Calculated properties

Compound & Space group & Case & Theory & Remark & Result \\
\hline
zinc-blende GaP & F-43m & Sn on P's site, charge 0, spin 1/2, about C1 symmetry, nucleus: Ga with 3 P at 2.35 to 2.36 Å and 1 Sn at 2.52 Å, 2.52 Å from the atom with the most spin & HSE06 & the isotropic part lacks core polarization & principal ⁶⁹Ga hyperfine value (smallest in size) -44.3 MHz; principal ⁶⁹Ga hyperfine value (middle in size) -44.5 MHz; principal ⁶⁹Ga hyperfine value (largest in size) -45.9 MHz \\
tetragonal Ti₂CN & I4₁/amd, no. 141 & beryllium incorporated on the nitrogen sublattice (Be_{N}), alloy with ordered site occupancies & r2SCAN & - & Bader charge of Be -0.63 e; magnetic moment of Be 0 μB; relaxation volume 6.0 Å³; shortest Be-Ti distance 2.23 Å \\
monoclinic HfO2 & P21/c & Ba on Hf's site next to interstitial H, in its lowest form at each charge & HSE06 & not checked against measurements & transition level above valence band (-1/-3) 4.37 eV; pressure coefficient of the transition level's height above the valence band (-1/-3) 3 meV/GPa; pressure coefficient of the transition level's depth below the conduction band (-1/-3) -3 meV/GPa \\
gaseous GaOBr & - & name: bromooxogallium & G0W0@ωB97X-D3(BJ)//ωB97X-D3(BJ) & - & binding energy of occupied level 1 (counted from the highest, with levels of like energy grouped) 10.4 eV \\
PtSi & Pnma & free-standing 1.45 nm thick (010) film, 8 atomic layers & PBEsol on rescaled r2SCAN geometries & not checked against measurements & excess energy over the bulk crystal (0 K) 0.219 eV/atom; excess energy per nominal surface area (0 K) 1.69 J/m² \\
aqueous half-reaction [GeCl(OH)3] + 2 H⁺ + 2 e⁻ ⇌ [GeCl(OH)(H2O)2] & - & - & PBE0-D3(BJ)/SMD//B3LYP-D4 with no outer waters & the same calculation in ωB97M-V/SMD missed its lab check; the method's mean absolute error on like measurements is 0.38 V & standard reduction potential vs SHE -0.25 V \\
the reaction CHN(CH)CHCHN* → CHN(C)CHCHN* + H* on Co/Si-terminated CoSi2(110) & - & - & RPBE//rev-vdW-DF2 & not checked against measurements; the surface itself rearranges & reaction energy (each species adsorbed separately) 0.55 eV \\
one Ge interstitial in porous carbon-doped oxide (SiCOH) with a methyl-to-Si ratio of 2/3 & - & q = 0, cell-to-cell mean & DD-PBE0 on r2SCAN geometries & not checked against measurements; the glass is a bond-switching model & barrier to migrate 10 Å from its lowest site 3.21 eV \\
amorphous mixed oxide of indium, gallium and zinc in the atomic proportions 3:2:1 & - & In atom (bonded to 5 O and 1 H; to 5 O without the defect; 2.02 Å from the defect) at an O vacancy with one H 2.4 Å away (charge -1; as H on metal; the missing O was bonded to 1 In, 1 Ga and 2 Zn; the metals nearest to the vacant site are In at 1.7 Å, In at 1.9 Å, Ga at 2.5 Å, In at 2.5 Å and In at 3.4 Å) & HSE06 on r2SCAN geometries & such values missed their lab check, which had only other elements; a learned potential made the glass; it may ionize in a larger cell; metals trap two of the electrons, and in HSE06 such forms are almost never as stable as charge +1; the sign means little, as η is near 1 & quadrupole coupling C_Q of ¹¹⁵In 227 MHz \\
amorphous InGaZnO₄ surface with 6.9 OH groups per square nanometer & - & reaction O-H* + SiCl4 → O-SiCl3* + HCl (first ligand exchange), 1.16 nm² surface cell & r2SCAN+rVV10 & this method missed its lab check on barriers; a higher saddle may lie on the way; one patch of a glass that a learned potential made & activation barrier (from the adsorbed state) 0.92 eV; transition-state energy (relative to the separated reactants) -0.32 eV; reverse barrier (from the adsorbed products) 0.92 eV; overall barrier (largest rise from any state to a later one, desorption included) 0.92 eV \\
cubic MgZn₇Se₈ & F4̄3m, no. 216 & interstitial iron (Feᵢ), alloy with ordered site occupancies & r2SCAN with HSE06 band edges & a lower state may be missing; less sure for a partly filled d or f shell; a charge may not be stable; an unsure finite-size correction; the host's gap may be too narrow & transition level above valence band (+3/+2) 0.03 eV; transition level below conduction band (+3/+2) 2.47 eV \\
rutile SnO₂ & P4₂/mnm, no. 136 & manganese incorporated on the tin sublattice (Mn_{Sn}), total spin moment of 3 μB in the 0 charge state and 4 μB in the -1 charge state & r2SCAN & one charge would lose its carrier to a band; from an extrapolated curve; such values missed their lab check & relaxation energy (charge -1, from the geometry of charge 0) 0.88 eV; Huang Rhys factor (charge -1, from the geometry of charge 0) 17 \\
wurtzite AlN co-doped with B (4.17% of cation sites) and La (4.17% of cation sites) & - & cell and ions relaxed to zero stress, single Al₄₄B₂La₂N₄₈ SQS cell & HSE06 on r2SCAN+rVV10 geometries & this method missed its lab check & theoretical band gap (counting any defect levels) 4.75 eV \\
the gas-phase silylation Ti(N(CH3)2)2Cl2 + Si2H6 → Ti(N(CH3)2)2(SiH3)Cl + SiH3Cl & - & - & ωB97X-D3(BJ) & - & reaction entropy at 298 K and 1 bar 4.6 J/(mol K); zero-point contribution to the reaction enthalpy 0.6 kJ/mol \\
wurtzite GaN & P63mc & Mg on Ga's site next to Zn on Ga's site, net spin 2 μB at charge 0 and 1 μB at charge -1 & DD-r2SCAN & - & mass-weighted displacement ΔQ between the charge states (0/-1) 0.70 amu^½ Å; largest displacement of an atom between the charge states (0/-1) 0.04 Å \\
GaAs & - & interstitial nitrogen (Nᵢ), charge 0, C2v symmetry, local vibrational mode: the 3rd highest of 3, mostly of atoms other than the defect's N & r2SCAN & may lie within the host's longitudinal optical band & harmonic wavenumber 290 cm-1; harmonic wavenumber (64-site cell, one k-point) 290 cm-1 \\
AlN & - & molybdenum incorporated on the aluminum sublattice (Mo_{Al}), charge +2, spin 1/2, about Cs symmetry, nucleus: Mo with 4 N at 1.88 to 1.95 Å, part of the defect and with the most spin & PBEsol on HSE06 geometries & not checked against measurements & quadrupole coupling eQVzz/h of ⁹⁵Mo -5.81 MHz \\
hexagonal La₂O₃ & - & germanium incorporated on the lanthanum sublattice next to interstitial hydrogen (Ge_{La}–Hᵢ), +1 charge state, S = 1/2, symmetry close to Cs & DD-PBE0 on HSE06 geometries & this charge is never the stable one & net spin on all the Ge atoms 0.34 electrons; net spin on all the H atoms 0.10 electrons; net spin on all the La atoms 0.06 electrons; net spin on all the O atoms 0.50 electrons \\
ZnTe & - & aluminum incorporated on the zinc sublattice (Al_{Zn}), charge +1, Td symmetry, local vibrational mode: the only one, 3-fold degenerate & r2SCAN & - & harmonic wavenumber 305 cm-1; harmonic wavenumber (64-site cell, one k-point) 304 cm-1 \\
pristine (0001) facet of Ti & - & ordered monolayer of the phosphonic acid C4H11O3P (R-PO(OH)2 → RPO3H* + ½ H2, R = butyl) & optB88-vdW on rev-vdW-DF2 geometries & not checked against measurements; r2SCAN+rVV10's magnetism here may be an artefact; a small difference, which magnifies errors; at one density or more, without spin, though the layer may be magnetic & reaction energy per added molecule (on going from 3.85 to 4.49 per nm², negative if favourable) -4.7 eV \\
Al₂O₃(0001) (α phase, clean surface) & - & Br atom (bonded to Ti) of intact adsorbed TiBr4, adsorbate coverage of 0.73 per nm² & r2SCAN ΔSCF on r2SCAN+rVV10 geometries & not checked against measurements; partly dissociated, with a bond stretched by over 18% & core-level Br 3d5/2 binding-energy shift (relative to Br bonded to Ti in gaseous TiBr4) -2.42 eV; initial-state part of the Br 3d5/2 shift (relative to Br bonded to Ti in gaseous TiBr4) -1.20 eV; final-state (screening) part of the Br 3d5/2 shift (relative to Br bonded to Ti in gaseous TiBr4) -1.22 eV \\
aqueous cleavage of the Hf-O bond of Hf(OH)3-OAl(OH)2(H2O) (a cluster model of doped or mixed HfO2) by F⁻ & - & pathway with the entering group first bound to the metal, at 1 M etchant with 3 more explicit waters & PBE0-D3(BJ)/SMD//B3LYP-D4 & this method missed its lab check; includes the metal's uptake of water; the metal may hold too few waters; forms with a further bridge, which can be much lower, were left out & Gibbs energy of the second transition state relative to the separated reactants (Hf-O breaks, 25 °C) -31.8 kJ/mol \\
gas-phase dissociation VH(NHMe)3⁻ → VH(NHMe)2 + NHMe⁻ & - & - & ωB97M-V//ωB97X-D3(BJ) & not checked against measurements; unsure, as CCSD(T) disagrees & dissociation energy at 0 K 3.63 eV \\
substitutional Si on the Ta site in amorphous Ta₄₀W₃₅Si₂₅ & - & site average & r2SCAN & not checked against measurements; a learned potential made the glass; only 2 sites gave a value & substitution energy (against bulk Si and bulk Ta) 0.95 eV \\